HISS predicts that missing O atom near the interface of amorphous La2O3 with amorphous HfO2 (interface 2, depth 4.1 Å into a-HfO2, first shell of 3 Hf, Fermi energy at the a-La2O3 VBM, molecular O2 as reference) (remark: one site in one model; a nearby site is lower; a lower state of another sort isn't counted; a lower structure may be missing; not checked against measurements) has a formation energy, charge state +2 of -0.16 eV.
r²SCAN gives an O vacancy (charge 0) in amorphous InGaZnO4 of low density (5.53 g/cm³) (remark: not checked against measurements; a learned potential made the glass; with the core hole its sign may differ; some sites may ionize in a larger cell; some sites include a lasting rearrangement of the glass) a site-averaged initial-state chemical shift of the O 1s binding energy (mean for neighbouring O atoms up to 4 Å from the defect, relative to their own defect-free values, 32 defect sites) of -0.01 eV, an initial-state ΔEB(O 1s) (mean for the defect's O neighbors within 4 Å, referenced to the same atoms in the defect-free cell, lowest of 32 sites) of -0.20 eV, a ΔBE(O 1s) (initial state, with defect minus without for the same atoms, mean over O at r ≤ 4 Å from the defect, max over 32 sites) of 0.31 eV and a site-to-site 1σ variation in the initial-state O 1s CLS for 32 sites, each an average over O within 4 Å of the defect, relative to the same atoms without the defect of 0.10 eV.
rev-vdW-DF2 predicts that Co(acac)2 adsorbed on Si-terminated CoSi2(111) precovered with 5.4 Cl per nm² (1.49 nm² cell, acac: acetylacetonate) has a d_min(Co–Si), adsorbate Co to surface Si of 2.31 Å, a nearest-neighbor distance from adsorbate Co to surface Co of 2.61 Å, a d_min(O–Si), adsorbate O to surface Si of 1.72 Å, a longest C-C bond length in the adsorbate of 1.51 Å, a r_max(Co–O), adsorbate-internal bonds of 2.11 Å and a r_max(C–O), adsorbate-internal bonds of 1.33 Å.
r²SCAN+rVV10//rev-vdW-DF2 predicts that the reaction Ni(EtCp)2(g) + Si2H6(g) → NiSi2(s) + 2 cyclo[C(CHCH3)CHCHCHCH](g) + 4 H2(g) (remark: this method missed its lab check, putting depositions too far uphill) has a reaction energy without zero-point or thermal corrections of 0.51 eV, a Gibbs free energy of reaction at 200 °C and 1 bar partial pressure of each gas of -2.18 eV, a Gibbs free energy of reaction at 300 °C and 1 bar partial pressure of each gas of -2.66 eV and a Gibbs free energy of reaction at 400 °C and 1 bar partial pressure of each gas of -3.14 eV.
rev-vdW-DF2 gives the reaction 2 Ni(acac)2(g) + 7 AlI3(g) + 13/2 H2(g) → Ni2Al3(s) + 4 Al(acac)I2(g) + 13 HI(g) (acac: acetylacetonate) (remark: this method missed its lab check, putting depositions too far uphill) a reaction energy without zero-point or thermal corrections of -0.76 eV, a Gibbs free energy of reaction at 200 °C and 1 bar partial pressure of each gas of -1.86 eV, a Gibbs free energy of reaction at 300 °C and 1 bar partial pressure of each gas of -2.04 eV and a Gibbs free energy of reaction at 400 °C and 1 bar partial pressure of each gas of -2.22 eV.
r²SCAN with HSE06 band edges gives Co_In in cubic InAl3As4 in P-43m (atomically ordered alloy, growth limit most favourable to defect formation, cobalt and indium chemical potentials of -0.17 and -0.44 eV, respectively, measured from the elements) (remark: not checked against measurements) a formation energy E_f of the defect with charge +1 for a Fermi level at the top of the valence band of 1.72 eV, a formation energy E_f of the defect with charge -1 for a Fermi level at the top of the valence band of 2.15 eV, a formation energy E_f of the defect with charge -2 for a Fermi level at the top of the valence band of 4.35 eV and a formation energy ΔEf with the Fermi level at the center of the bandgap of 1.07 eV.
r²SCAN gives a vacancy of Ge next to interstitial H in α-quartz GeO2 in P3121 (charge 0, C1 symmetry, local vibrational mode: the 2nd highest of 4, mostly of atoms other than the defect's H and O, in a phonon gap) a normalized kinetic energy distribution (KED) weight in the mode for a neighboring O atom 0.97 Å away from the defect's H of 0.79 and a fractional contribution to the mode kinetic energy from a Ge atom in the neighbourhood of the defect of 0.17.
RPBE//r²SCAN+rVV10 predicts that the reaction O-H* + SiCl4 → O-SiCl3* + HCl (first ligand exchange) on Ge(100)-(2×1):OH,H with one OH and one H per dimer and the OH groups aligned along one side of the row (surface cell area 1.28 nm²) (remark: r2SCAN+rVV10 missed its lab check on barriers) has a forward barrier, highest climb from a minimum to a saddle point of 0.27 eV, an ETS relative to separated reactants of 1.11 eV, a reverse activation barrier, largest minimum-to-saddle rise of 0.78 eV and an overall activation energy, largest rise from any state to a later one, with desorption included of 1.11 eV.